Calculated properties

According to r²SCAN+rVV10, the reaction Si-N + HBr → Si-Br + H-N of one molecule with one Si-N bond in silicon-rich amorphous SiN:H containing 13 at.% hydrogen (modeled as Si₅₂N₅₆H₁₆) (reacted structure, one 1.75 Å bond chosen as representative, attacked Si (1 H, 3 N), leaving N (3 Si, at 108° and 133° to the bond)) (remark: the glass is a bond-switching model) has a Si(attacked)–N(leaving) distance of 3.33 Å, a separation between the Si under attack and the incoming molecule's Br of 2.19 Å, a Br(molecule)–H(transferred) distance of 2.76 Å and a d(N_leaving–H_transferred) of 1.02 Å.